Within DFT-r2SCAN, the (112) face of tetragonal PtRh3 (I4/mmm) is found to have an E_vac − E_F of 5.3 eV.

Within HSEsol, Ca3PbBr8 (P63mc) is found to have a total magnetic moment per atom of 0.0 μ_B/atom.

Within r2SCAN+rVV10, the (131) surface of LaSn2 (Cmmm) is found to have an E_vac − E_F of 3.5 eV.

The (110) face of tetragonal In2SbSe (P4/mmm) was studied in RPBE, where its E_vac − E_F equals 4.3 eV.

Within DFT-r2SCAN, the point defect Ag_i in tetragonal GeSi3 (P-4m2) is found to have a binding energy for single-Ag insertion of -2.64 eV, a partial atomic volume of a single added Ag atom of 12.8 Å3 and a change in total magnetic moment of the cell on adding one Ag atom of 0.00 μ_B.

Within r2SCAN+rVV10, the (01-12) surface of (CS2)(S12) (R-3m) is found to have an ionization potential of 6.1 eV.

V5Cr3 (P4/mmm) was studied in DFT-r2SCAN, where its maximum atomic magnetic moment μ_max equals 1.25 μ_B, its magnetization equals 0.13 T and its abs((N_↑ − N_↓)/(N_↑ + N_↓)) at E_F equals 40 %.

Within r2SCANh, WCr11Si24 (F222) is found to have a mass per unit volume of 5.68 g cm⁻³ and an energy above the lowest-energy combination of other phases of 45 meV per atom.